First-principles data

| formula | symmetry | theory | width of the hyperbolic frequency range [eV] | mean ε2 over 800–2500 nm (interband only, no Drude term) |
|---|---|---|---|---|
| MgNiIrSn | No. 119 | DFT-r2SCAN | 0.00 | 26 |